First-principles data

CuFe2InSe4 in I-42m, #121
functional: r²SCAN
average volume per atom: 23.5 Å3/atom

AuGeAs in C2, #5
functional: HSE06+SOC
undoped Seebeck coefficient along the third-best conducting direction at 300 K: -634 μV K⁻¹
undoped Seebeck coefficient along the third-best conducting direction at 600 K: -335 μV K⁻¹
undoped Seebeck coefficient along the third-best conducting direction at 900 K: -198 μV K⁻¹

CoVAsO6 in P-31c, #163
functional: r2SCAN+U and HSE06
remark: has imaginary modes
ε∞: 5.69
refractive index (RI): 2.39
birefringence Δn: 0.390
reflectivity below the band gap: 0.168
electronic polarisability: 13.1 Å³ per formula unit
maximum polar-mode LO frequency ωLO: 771 cm^-1

keatite (SiO2) in P4_32_12, #96
functional: r²SCAN
dNN(Si–O): 1.61 angstrom

Co(AsF6)2 in P-1, #2
functional: r2SCAN+U+rVV10 and HSE06
ε∞: 2.14
ε_ion: 2.15
refractive index (RI): 1.46
birefringence Δn: 0.013
reflectivity below the band gap: 0.036
electronic polarisability: 11.6 Å³ per formula unit

AgCu2PSe4 in I-42m, #121, valence-band holes
functional: HSE06+SOC
600 K Seebeck coefficient when doped to 1e+18 carriers per cubic centimeter: 615 μV K⁻¹
600 K Seebeck coefficient when doped to 1e+19 carriers per cubic centimeter: 422 μV K⁻¹
600 K Seebeck coefficient when doped to 1e+20 carriers per cubic centimeter: 256 μV K⁻¹
600 K Seebeck coefficient when doped to 1e+21 carriers per cubic centimeter: 130 μV K⁻¹

Mg2Cu in Fddd, #70
functional: r²SCAN
single-axis rms displacement u_rms (Mg, 0 K): 0.061 angstrom
single-axis rms displacement u_rms (Cu, 0 K): 0.047 angstrom

Hf2Pd2InBi in I-42d, #122, electron carriers
functional: r2SCAN+SOC
remark: The undoped crystal's own electrons and holes change the coefficient by 10 μV/K or more up to 10¹⁹ per cm³ at 600 K and up to 10²⁰ at 900 K, and the second set's often at heavier doping and lower temperature too. Those values hang on the gap, and on giving electrons and holes the same relaxation time. HSE06 gives these bands a gap of 0.46 eV
600 K Seebeck coefficient when doped to 1e+18 carriers per cubic centimeter: -109 μV K⁻¹
600 K Seebeck coefficient when doped to 1e+19 carriers per cubic centimeter: -343 μV K⁻¹
600 K Seebeck coefficient when doped to 1e+20 carriers per cubic centimeter: -239 μV K⁻¹
600 K Seebeck coefficient when doped to 1e+21 carriers per cubic centimeter: -85 μV K⁻¹